Simulation summary

At the SevenNet-l3i5 (machine-learned potential) level, NbMoCN [P3m1] (+1% uniaxial strain along [1-100]) shows an elastic strain energy of 0.718 meV per atom and a longitudinal stress in uniaxial tension (+) or compression (−) of 2.138 GPa.

At the GFN1-xTB (tight binding) level, Ga3InO6 [Cm, #8] (under uniaxial strain of +2.4% in the [001] direction, other dimensions fixed) shows an elastic strain energy of 4.259 meV per atom and a longitudinal stress in uniaxial tension (+) or compression (−) of 4.702 GPa.

According to PET-OMat-S (machine-learned potential), antiferrodistortive STO (+2% [001] uniaxial strain) has an elastic strain energy of 3.399 meV per atom and a longitudinal stress in uniaxial tension (+) or compression (−) of 4.398 GPa.

At the PET-OMat-S (machine-learned potential) level, BiCuOTe [P4/nmm, #129] ((100) biaxial strain, ε = -1%) shows an elastic strain energy of 1.283 meV per atom and an avg. in-plane stress (+ = tension) of -1.082 GPa.

At the DFT (PBEsol) level, Mg2Ge2N3Cl3 [R3, #146] ((10-10) biaxial strain, ε = +3.6%) shows an elastic strain energy of 17.21 meV per atom and an avg. in-plane stress (+ = tension) of 4.663 GPa.

At the PET-OMat-S+D3(BJ) (machine-learned potential) level, ZnMgSiGeO6 [R3, #146] ((0001) biaxial strain, ε = -3%) shows an elastic strain energy of 27.17 meV per atom and an avg. in-plane stress (+ = tension) of -15.90 GPa.

At the PBE+D3(BJ) level, WSTe [P-6m2, #187] ((0001) biaxial strain, ε = +1.2%) shows an elastic strain energy of 3.829 meV per atom and an avg. in-plane stress (+ = tension) of 2.581 GPa.

At the DFT (PBE) level, sodium niobium oxide (NaNbO3) [R3m, #160] ((0001) biaxial strain, ε = +1.5%) shows an elastic strain energy of 4.356 meV per atom and an avg. in-plane stress (+ = tension) of 3.642 GPa.

At the PET-OMat-S (machine-learned potential) level, FePO3 [R3m] (-0.5% biaxial strain in the (0001) plane) shows an elastic strain energy of 0.467 meV per atom and an avg. in-plane stress (+ = tension) of -1.129 GPa.

According to DFT (PBE), ZnMg3O4 [Pm-3m, #221] ((001) biaxial strain, ε = +0.8%) has an elastic strain energy of 0.938 meV per atom and an avg. in-plane stress (+ = tension) of 2.122 GPa.

According to PET-OMat-S (machine-learned potential), zinc chromite (ZnCr2O4) [I41/amd, #141] ((001) biaxial strain, ε = +2.25%) (remark: doubtful) has an elastic strain energy of 8.339 meV per atom and an avg. in-plane stress (+ = tension) of 5.174 GPa.

At the MACE-MPA-0 (machine-learned potential) level, rhombohedral BiBa2SbO6 ((10-10) biaxial strain, ε = -1.6%) shows an elastic strain energy of 4.484 meV per atom and an avg. in-plane stress (+ = tension) of -2.825 GPa.

According to DFT (PBEsol), W2MoO9 [Cmmm] (+1.5% biaxial strain in the (100) plane) has an elastic strain energy of 9.444 meV per atom and an avg. in-plane stress (+ = tension) of 6.907 GPa.

At the DFT (PBE) level, Al2AsSb [P-4m2, #115] (under uniaxial strain of +2% in the [110] direction, other dimensions fixed) shows an elastic strain energy of 2.953 meV per atom and a longitudinal stress in uniaxial tension (+) or compression (−) of 1.746 GPa.

At the DFT (PBEsol) level, a free-standing 2D crystal of CdTeMoO6 (-3% in-plane uniaxial strain perpendicular to the shortest lattice vector) shows an elastic strain energy of 1.751 meV per atom and a σ2D (uniaxial, tensile positive) of -1.451 N/m.

At the EAM (force field) level, PtCo3Fe4 [P4/mmm, #123] (+2% biaxial strain parallel to (100), zero out-of-plane strain) shows an elastic strain energy of 12.24 meV per atom and an avg. in-plane stress (+ = tension) of 8.144 GPa.

According to PET-OMat-S (machine-learned potential), Al3As2Sb [P3m1] (+1.5% biaxial strain in the (10-10) plane) has an elastic strain energy of 4.361 meV per atom and an avg. in-plane stress (+ = tension) of 1.783 GPa.

According to PBE+D3(BJ), wurtzite indium(III) antimonide [P63mc, #186] ((11-20) biaxial strain, ε = -1%) has an elastic strain energy of 1.686 meV per atom and an avg. in-plane stress (+ = tension) of -0.761 GPa.

According to vdW-DF-cx, Ru4Ge3Sn [R3, #146] ((0001) biaxial strain, ε = +1.6%) has an elastic strain energy of 7.572 meV per atom and an avg. in-plane stress (+ = tension) of 4.897 GPa.

At the DFT (PBE) level, Cd3STe2 [I-4m2] (+2% biaxial strain in the (100) plane) shows an elastic strain energy of 5.079 meV per atom and an avg. in-plane stress (+ = tension) of 1.330 GPa.

According to PET-OMAD-S (machine-learned potential), Ni2PdRuSi4 [Pm, #6] (+0.75% [010] uniaxial strain) has an elastic strain energy of 0.217 meV per atom and a longitudinal stress in uniaxial tension (+) or compression (−) of 0.702 GPa.

At the DFT-LDA level, SnSi3Ge4 [Amm2, #38] (under +3.6% shear between [100] and [001]) shows an elastic strain energy of 4.962 meV per atom and a shear component of the stress tensor of 1.968 GPa.

According to CHGNet 0.3.0 (machine-learned potential), InPt4Gd [F-43m, #216] ((001) biaxial strain, ε = +0.75%) has an elastic strain energy of 0.571 meV per atom and an avg. in-plane stress (+ = tension) of 0.655 GPa.

At the PET-OMat-S (machine-learned potential) level, Zn5S4Se [R3m] (+2% uniaxial strain along [0001], other dimensions held) shows an elastic strain energy of 3.207 meV per atom and a longitudinal stress in uniaxial tension (+) or compression (−) of 2.441 GPa.